Calculations on a shorted capacitor of polar (Pca21) ZrO2 (001) between Ti-ended TiB2(0001) electrodes (8 cation planes thick, AlB2-type TiB2 strained to fit the film, abrupt single-domain model, polarization counted from cubic fluorite) with LDA on r2SCAN+rVV10 geometries (remark: not checked against measurements; the film became distorted at an interface) yield an out-of-plane electric field in the film (negative if it opposes the polarization) of -1.8 MV/cm.
With LDA on r2SCAN+rVV10 geometries, we obtain for ferroelectric orthorhombic (Pca2_1) Hf0.5Zr0.5O2(001) sandwiched between RuAl(110) electrodes under short-circuit conditions (10 cation layers thick, ordered alloy, CsCl-type RuAl strained to match the film, abrupt interfaces, single domain, polarization relative to cubic fluorite) (remark: not checked against measurements) an out-of-plane electric field in the film (negative if it opposes the polarization) of 0.2 MV/cm.
Calculations on the short-circuited Rh(111)/Pca2_1-ZrO2(001)/Rh(111) heterostructure (8 cation layers thick, fcc Rh strained to match the film, abrupt interfaces, single domain, polarization referenced to cubic fluorite) with PBEsol on r2SCAN+rVV10 geometries (remark: not checked against measurements) yield an out-of-plane electric field in the film (negative if it opposes the polarization) of 3.7 MV/cm.
Calculations on ferroelectric orthorhombic (Pca2_1) ZrO2(001) sandwiched between IrAl(110) electrodes under short-circuit conditions (thickness 8 cation planes, CsCl-structured IrAl strained in plane to the ferroelectric, atomically sharp interfaces, monodomain, polarization with respect to the cubic fluorite phase) with TASK on r2SCAN+rVV10 geometries (remark: not checked against measurements) yield an out-of-plane electric field in the film (negative if it opposes the polarization) of 2.3 MV/cm.